First-principles data

Crystal; Space group; Case; Functional; Calculated VBM–CBM gap [eV]
LiNiO6I; P312; -; PW91; 1.12
MgZnAsCl; -; sheet, -0.5% biaxial strain in its plane; HSE06 hybrid DFT; 1.49
rhombohedral SrMgSe2; R-3m, rhombohedral; -; HSE06@PBE; 3.20
trigonal BeCdNCl; P3m1, trigonal; at 10 GPa; WC; 0.66